Simulation summary

With PET-OMAD-S (machine-learned potential), we obtain for orthorhombic ordered InP0.25As0.25Sb0.5 [Aem2] a Hill-averaged shear modulus GH of 21.63 GPa, an E_Hill of 56.49 GPa, a maximum zone-centre vibrational frequency of the computational cell of 294.5 cm-1, an energy difference ΔE with respect to the I-42m ordered configuration of -10.17 meV per atom, a polycrystalline Poisson's ratio ν (Hill average) of 0.305 and an estimated Vickers hardness (empirical correlation) of 3.267 GPa.